Simulation summary

Within optB88-vdW, V5B2Si in Fmmm is found to have a density of states within about 0.4 eV of the Fermi level of 0.461 states/eV per atom. ordered Si1.5Ge0.5C in Cm was studied in revPBE (remark: doubtful), where its density of states within about 0.4 eV of the Fermi level equals 0.159 states/eV per atom. Within PBE, I substituting for Te in LuTe in P63/mmc (25% I) is found to have a density of states within about 0.4 eV of the Fermi level of 0.611 states/eV per atom. Within PBEsol, the (010) surface of TiSe in Pnma (6.8 Å film) is found to have a density of states within about 0.4 eV of the Fermi level of 0.952 states/eV per atom. An antimony substitutional on tin (SbSn) in SnGe6C in P3m1 (1 in 4) was studied in GFN1-xTB (tight binding), where its density of states within about 0.4 eV of the Fermi level equals 0.169 states/eV per atom. Within r2SCAN+rVV10, TaNbW2S8 in Pmm2 (remark: doubtful) is found to have a density of states within about 0.4 eV of the Fermi level of 0.318 states/eV per atom. Within PBEsol, Ba3Sr2Al9 in R3m is found to have a density of states within about 0.4 eV of the Fermi level of 0.475 states/eV per atom. Neutral antisite tin on the zirconium sublattice (SnZr) in A15 Zr3Sn (32-atom cell) was studied in r²SCAN, where its density of states within about 0.4 eV of the Fermi level equals 1.101 states/eV per atom.